Computed values

compound; system; theory; remark; result
interstitially incorporated Sb in amorphous Ru80P20; relaxed from the largest voids, site-averaged; RPBE on r2SCAN geometries; "the same calculation in r2SCAN missed its lab check; a learned potential made the glass; other atoms move most in some hops; single hops understate the barrier to diffusion"; barrier of the easiest single hop 1.38 eV
an extra Y atom in amorphous NbN; relaxed from the largest voids, mean over sites; RPBE on r2SCAN geometries; "the same calculation in r2SCAN missed its lab check; a learned potential made the glass; the glass settled further at some sites; other atoms move most in some hops; single hops understate the barrier to diffusion"; "barrier of the easiest single hop 2.63 eV; solution energy at the easiest hop's saddle (against bulk Y) 1.75 eV"
an extra P atom in amorphous W4N; relaxed from the largest voids, mean over sites; RPBE on r2SCAN geometries; "the same calculation in r2SCAN missed its lab check; a learned potential made the glass; some hops don't start from their lowest state; single hops understate the barrier to diffusion"; "barrier of the easiest single hop 1.43 eV; solution energy at the easiest hop's saddle (against bulk P) 0.80 eV"
interstitially incorporated La in amorphous Ta39Al14N47; relaxed from the largest voids, site-averaged; RPBE on r2SCAN geometries; "the same calculation in r2SCAN missed its lab check; a learned potential made the glass; other atoms move most in some hops; single hops understate the barrier to diffusion"; "barrier of the easiest single hop 2.12 eV; solution energy at the easiest hop's saddle (against bulk La) 2.56 eV"
interstitially incorporated K in amorphous Zr41Si11N48; relaxed from the largest voids, site-averaged; DFT (r2SCAN); "this method missed its lab check; a learned potential made the glass; some hops end in hardly any well; other atoms move most in some hops; single hops understate the barrier to diffusion"; "barrier of the easiest single hop 2.54 eV; solution energy at the easiest hop's saddle (against bulk K) 3.35 eV"
interstitially incorporated V in amorphous Ti42Si8N50; relaxed from the largest voids, site-averaged; PBEsol on r2SCAN geometries; "the same calculation in r2SCAN missed its lab check; a learned potential made the glass; single hops understate the barrier to diffusion"; "barrier of the easiest single hop 1.59 eV; solution energy at the easiest hop's saddle (against bulk V) 0.74 eV"
interstitially incorporated Ge in amorphous Ru50Zr50; relaxed from the largest voids, site-averaged; DFT (r2SCAN); "this method missed its lab check; a learned potential made the glass; single hops understate the barrier to diffusion"; barrier of the easiest single hop 1.18 eV
an extra Ge atom in amorphous Ti38B25N37; relaxed from the largest voids, mean over sites; RPBE on r2SCAN geometries; "the same calculation in r2SCAN missed its lab check; a learned potential made the glass; other atoms move most in some hops; single hops understate the barrier to diffusion"; "barrier of the easiest single hop 0.87 eV; solution energy at the easiest hop's saddle (against bulk Ge) 2.76 eV"
an extra Pd atom in amorphous Ru70Ta30; relaxed from the largest voids, mean over sites; RPBE on r2SCAN geometries; "the same calculation in r2SCAN missed its lab check; a learned potential made the glass; some hops end in hardly any well; single hops understate the barrier to diffusion"; barrier of the easiest single hop 1.69 eV
interstitially incorporated Zr in amorphous TiSi; relaxed from the largest voids, site-averaged; DFT (r2SCAN); "this method missed its lab check; a learned potential made the glass; single hops understate the barrier to diffusion"; "barrier of the easiest single hop 2.54 eV; solution energy at the easiest hop's saddle (against bulk Zr) 2.00 eV"
interstitially incorporated B in amorphous Pd80Si20; relaxed from the largest voids, site-averaged; DFT (r2SCAN); "this method missed its lab check; a learned potential made the glass; single hops understate the barrier to diffusion"; barrier of the easiest single hop 0.56 eV
interstitially incorporated Ag in amorphous Ru50Ti50; relaxed from the largest voids, site-averaged; RPBE on r2SCAN geometries; "the same calculation in r2SCAN missed its lab check; a learned potential made the glass; a lower path may be missing; the glass settled further at some sites; other atoms move most in some hops; single hops understate the barrier to diffusion"; barrier of the easiest single hop 1.09 eV
interstitially incorporated Bi in amorphous Ru72B28; relaxed from the largest voids, site-averaged; RPBE on r2SCAN geometries; "the same calculation in r2SCAN missed its lab check; a learned potential made the glass; some hops end in hardly any well; single hops understate the barrier to diffusion"; barrier of the easiest single hop 2.27 eV
an extra Pd atom in amorphous Ru50Ti50; relaxed from the largest voids, mean over sites; RPBE on r2SCAN geometries; "the same calculation in r2SCAN missed its lab check; a learned potential made the glass; single hops understate the barrier to diffusion"; barrier of the easiest single hop 1.12 eV
an extra Sn atom in amorphous TaB2; relaxed from the largest voids, mean over sites; RPBE on r2SCAN geometries; "the same calculation in r2SCAN missed its lab check; a learned potential made the glass; other atoms move most in some hops; single hops understate the barrier to diffusion"; "barrier of the easiest single hop 2.41 eV; solution energy at the easiest hop's saddle (against bulk Sn) 6.17 eV"
interstitially incorporated K in amorphous W4N; relaxed from the largest voids, site-averaged; RPBE on r2SCAN geometries; "the same calculation in r2SCAN missed its lab check; a learned potential made the glass; single hops understate the barrier to diffusion"; "barrier of the easiest single hop 3.18 eV; solution energy at the easiest hop's saddle (against bulk K) 7.65 eV"
an extra Y atom in amorphous Ni55W45; relaxed from the largest voids, mean over sites; RPBE on r2SCAN geometries; "the same calculation in r2SCAN missed its lab check; a learned potential made the glass; other atoms move most in some hops; single hops understate the barrier to diffusion"; barrier of the easiest single hop 2.15 eV
interstitially incorporated Sb in amorphous Ni55W45; relaxed from the largest voids, site-averaged; PBEsol on r2SCAN geometries; "the same calculation in r2SCAN missed its lab check; a learned potential made the glass; single hops understate the barrier to diffusion"; barrier of the easiest single hop 1.89 eV
interstitially incorporated Bi in amorphous TiB2; relaxed from the largest voids, site-averaged; DFT (r2SCAN); "this method missed its lab check; a learned potential made the glass; the glass settled further at some sites; single hops understate the barrier to diffusion"; barrier of the easiest single hop 4.77 eV
interstitially incorporated Ga in amorphous W36Si14N50; relaxed from the largest voids, site-averaged; DFT (r2SCAN); "this method missed its lab check; a learned potential made the glass; the glass settled further at some sites; single hops understate the barrier to diffusion"; "barrier of the easiest single hop 1.08 eV; solution energy at the easiest hop's saddle (against bulk Ga) 1.67 eV"
an extra Y atom in amorphous Ru46W28N26; relaxed from the largest voids, mean over sites; PBEsol on r2SCAN geometries; "the same calculation in r2SCAN missed its lab check; a learned potential made the glass; the glass settled further at some sites; single hops understate the barrier to diffusion"; barrier of the easiest single hop 1.65 eV
an extra Bi atom in amorphous ZrB2; relaxed from the largest voids, mean over sites; PBEsol on r2SCAN geometries; "the same calculation in r2SCAN missed its lab check; a learned potential made the glass; some hops end in hardly any well; single hops understate the barrier to diffusion"; "barrier of the easiest single hop 3.43 eV; solution energy at the easiest hop's saddle (against bulk Bi) 6.23 eV"
interstitially incorporated Bi in amorphous W39Si23N38; relaxed from the largest voids, site-averaged; PBEsol on r2SCAN geometries; "the same calculation in r2SCAN missed its lab check; a learned potential made the glass; the glass settled further at some sites; single hops understate the barrier to diffusion"; barrier of the easiest single hop 1.74 eV
an extra Ga atom in amorphous Ir45Ta55; relaxed from the largest voids, mean over sites; RPBE on r2SCAN geometries; "the same calculation in r2SCAN missed its lab check; a learned potential made the glass; single hops understate the barrier to diffusion"; barrier of the easiest single hop 1.36 eV
interstitially incorporated Na in amorphous Ti35Al15N50; relaxed from the largest voids, site-averaged; PBEsol on r2SCAN geometries; "the same calculation in r2SCAN missed its lab check; a learned potential made the glass; the glass settled further at some sites; single hops understate the barrier to diffusion"; "barrier of the easiest single hop 1.87 eV; solution energy at the easiest hop's saddle (against bulk Na) 2.24 eV"
interstitially incorporated Ta in amorphous Ni60Nb40; relaxed from the largest voids, site-averaged; DFT (r2SCAN); "this method missed its lab check; a learned potential made the glass; single hops understate the barrier to diffusion"; barrier of the easiest single hop 1.63 eV
interstitially incorporated Pd in amorphous Ru80P20; relaxed from the largest voids, site-averaged; DFT (r2SCAN); "this method missed its lab check; a learned potential made the glass; some hops don't start from their lowest state; single hops understate the barrier to diffusion"; barrier of the easiest single hop 1.11 eV
interstitially incorporated Zn in amorphous Cu50Zr50; relaxed from the largest voids, site-averaged; RPBE on r2SCAN geometries; "the same calculation in r2SCAN missed its lab check; a learned potential made the glass; other atoms move most in some hops; single hops understate the barrier to diffusion"; barrier of the easiest single hop 0.63 eV
an extra V atom in amorphous NbN; relaxed from the largest voids, mean over sites; DFT (r2SCAN); "this method missed its lab check; a learned potential made the glass; the electronic state varies in some hops; the glass settled further at some sites; other atoms move most in some hops; some hops don't start from their lowest state; single hops understate the barrier to diffusion"; "barrier of the easiest single hop 1.74 eV; solution energy at the easiest hop's saddle (against bulk V) 1.20 eV"
interstitially incorporated Hf in amorphous Ru37Ta37N26; relaxed from the largest voids, site-averaged; DFT (r2SCAN); "this method missed its lab check; a learned potential made the glass; other atoms move most in some hops; single hops understate the barrier to diffusion"; "barrier of the easiest single hop 2.21 eV; solution energy at the easiest hop's saddle (against bulk Hf) 1.30 eV"
an extra W atom in amorphous W36Si14N50; relaxed from the largest voids, mean over sites; RPBE on r2SCAN geometries; "the same calculation in r2SCAN missed its lab check; a learned potential made the glass; other atoms move most in some hops; single hops understate the barrier to diffusion"; barrier of the easiest single hop 1.58 eV
interstitially incorporated In in amorphous Ru72B28; relaxed from the largest voids, site-averaged; PBEsol on r2SCAN geometries; "the same calculation in r2SCAN missed its lab check; a learned potential made the glass; other atoms move most in some hops; single hops understate the barrier to diffusion"; barrier of the easiest single hop 2.33 eV